Computed values

compound  symmetry  system  theory  remark  result
L12 LuGa3  -  -  DFT (LDA)  -  density of states within about 0.4 eV of the Fermi level 0.360 states/eV per atom
rhombohedral Mg7CuO8  R-3m  under 15 GPa pressure  DFT-PBEsol  -  density of states within about 0.4 eV of the Fermi level 0.164 states/eV per atom; spin polarisation near the Fermi level -93.51 %; largest spin moment on one atom 0.617 μB
orthorhombic ordered LaCuAs0.75P0.25  Imm2  under 3 GPa pressure  DFT-PBEsol  -  density of states within about 0.4 eV of the Fermi level 0.620 states/eV per atom
orthorhombic Pt7Ni5  Pmm2  +2% biaxial strain parallel to (010), zero out-of-plane strain  DFT-PBEsol  -  density of states within about 0.4 eV of the Fermi level 1.478 states/eV per atom; spin polarisation near the Fermi level -42.65 %; largest spin moment on one atom 0.821 μB; energy relative to the unstrained cell 17.45 meV/atom; mean in-plane stress, positive in tension 10.02 GPa
Ta2Sn3Te10  P-3m1  +1% biaxial strain in the (0001) plane  HSE06+D3(BJ)  -  density of states within about 0.4 eV of the Fermi level 0.345 states/eV per atom
orthorhombic In3Ga3PSb5  Pmm2  under biaxial strain of -3.6% in the (001) plane  DFT-HSE06  -  density of states within about 0.4 eV of the Fermi level 0.276 states/eV per atom
monoclinic ordered TaSe0.75S1.25  Cm  ordered Cm structure with 50% unlike-atom pairs  TM  -  density of states within about 0.4 eV of the Fermi level 0.457 states/eV per atom
cubic LiZrIrSn  P-43m  -  DFT (LDA)  -  density of states within about 0.4 eV of the Fermi level 0.528 states/eV per atom
monoclinic Sr2CaMgCu4Sb4  C2/m  under biaxial strain of +1% in the (001) plane  DFT-r2SCAN  -  density of states within about 0.4 eV of the Fermi level 0.091 states/eV per atom; energy relative to the unstrained cell 1.579 meV/atom; mean in-plane stress, positive in tension 1.053 GPa
cubic CrNi2Al  Pm-3m  -  DFT-r2SCAN  not the ground state  density of states within about 0.4 eV of the Fermi level 0.750 states/eV per atom; spin polarisation near the Fermi level 13.53 %; largest spin moment on one atom 3.038 μB
rhombohedral V9Cr4  R-3m  -  DFT-r2SCAN  doubtful: the run may have ended in a false, metastable or unconverged electronic or spin state  density of states within about 0.4 eV of the Fermi level 0.979 states/eV per atom
orthorhombic IrAlO4  Pmmm  ordered Pmmm structure with 0% unlike-atom pairs  DFT-PBEsol  -  density of states within about 0.4 eV of the Fermi level 0.434 states/eV per atom; spin polarisation near the Fermi level 1.64 %; largest spin moment on one atom 0.136 μB; energy relative to the I41md order 119.3 meV/atom
orthorhombic ordered Hf2Fe2CuRhAl0.5In1.5  Fmm2  under biaxial strain of +0.5% in the (001) plane  DFT-r2SCAN  -  density of states within about 0.4 eV of the Fermi level 0.648 states/eV per atom; spin polarisation near the Fermi level -10.50 %; largest spin moment on one atom 2.185 μB
monoclinic Zr2SnTiTe8  C2/m  -  DFT (LDA)  -  density of states within about 0.4 eV of the Fermi level 0.476 states/eV per atom
Si6C5Sn  P3m1  at 0.5 GPa  GFN1-xTB (tight binding)  -  density of states within about 0.4 eV of the Fermi level 0.269 states/eV per atom
Y4Ge3  I-43d  at 1.5 GPa  DFT-HSE06  doubtful: the average over energy may be far from the value at the Fermi level itself, and can even change the other way  density of states within about 0.4 eV of the Fermi level 0.356 states/eV per atom